DFT results

wurtzite indium nitride (sheared by +2.4% between the [0001] and [1-100] axes) was studied in PBEsol, where its average nearest-neighbor distance equals 2.155 Å, its smallest first-neighbour distance of indium equals 2.155 Å and its maximum distance from In to its first-shell neighbors equals 2.166 Å.
PtNiAsI [No. 156] (keeping the PdPtAsI lattice) was studied in PBE, where its average nearest-neighbor distance equals 2.586 Å and its mean distance between the nickel site and the 7 closest atoms equals 2.652 Å.